Computed values

Formula & Space group & Case & Functional & Result \\
\hline
In3Ga3N5As & Cm & S substituting for N (site 4 of 5), 1 in 15 & r²SCAN-L & density of states N(E) averaged over approximately EF ± 0.4 eV 0.091 states/eV per atom \\
Bi5Sn2Ba4 & P-1 & neutral missing tin atom (VSn), simulation box of 33 atoms & BLYP & density of states N(E) averaged over approximately EF ± 0.4 eV 0.476 states/eV per atom \\
Ni3PtLa2As4 & C222 & - & DFT-r2SCAN & density of states N(E) averaged over approximately EF ± 0.4 eV 0.479 states/eV per atom \\
AlIr7 & Fm-3m & - & DFT-PBEsol & density of states N(E) averaged over approximately EF ± 0.4 eV 0.812 states/eV per atom \\
orthorhombic SnTi3 & - & - & DFT-HSE06 & density of states N(E) averaged over approximately EF ± 0.4 eV 0.703 states/eV per atom \\
Pd3InSn2 & C2/m & - & DFT-PBEsol & density of states N(E) averaged over approximately EF ± 0.4 eV 0.441 states/eV per atom \\
V3Al & Pm-3n & Ge substituting for Al, 12.5% Ge & HISS & density of states N(E) averaged over approximately EF ± 0.4 eV 0.966 states/eV per atom \\
Al3Mg2B10 & P6/mmm & substitutional phosphorus on the boron site (PB) (site 2 of 3), 10% P-doped & vdW-DF & density of states N(E) averaged over approximately EF ± 0.4 eV 0.130 states/eV per atom \\
CuAg2 & C2/m & - & DFT-r2SCAN & density of states N(E) averaged over approximately EF ± 0.4 eV 0.281 states/eV per atom \\
Ti3Ga2N & P4132 & neutral Ga vacancy, 24-atom cell & DFT (LDA) & density of states N(E) averaged over approximately EF ± 0.4 eV 0.854 states/eV per atom \\
Hf6Fe2CoN6 & Fmmm & - & DFT-PBEsol & density of states N(E) averaged over approximately EF ± 0.4 eV 0.429 states/eV per atom; spin polarisation near the Fermi level -23.85 %; maximum spin magnetic moment on a single atom 0.852 Bohr magnetons; mixing energy relative to Hf2CoN2 and Hf2FeN2 in the I4/mmm structure 2.123 meV/atom \\
Ti3InS6 & P-3m1 & - & DFT-r2SCAN & density of states N(E) averaged over approximately EF ± 0.4 eV 0.388 states/eV per atom \\
AlCuPtY3Mg3 & P3 & neutral aluminum antisite on the magnesium site (AlMg), simulation box of 27 atoms & HSEsol & density of states N(E) averaged over approximately EF ± 0.4 eV 0.526 states/eV per atom \\
ZnCu3Ca2Ge4 & P-4m2 & neutral boron at an interstitial site (B_i), simulation box of 30 atoms & DFT-PBEsol & density of states N(E) averaged over approximately EF ± 0.4 eV 0.331 states/eV per atom \\
GaNiMgSr & R3m & substitutional lanthanum on the strontium site (LaSr), 1 in every 8 substituted & GAM & density of states N(E) averaged over approximately EF ± 0.4 eV 0.722 states/eV per atom \\
Pt7Mg & Fm-3m & - & optB88-vdW & density of states N(E) averaged over approximately EF ± 0.4 eV 1.027 states/eV per atom \\